Computed values

compound  space group  case  functional  mean atomic volume [Å³/atom]
cubic Sc6Mg2O  Fm-3m  -2.4% (001) biaxial strain  DFT (r2SCAN)  20.4
rhombohedral WHfCSi  R3m  P = 20 GPa  DFT (r2SCAN)  13.1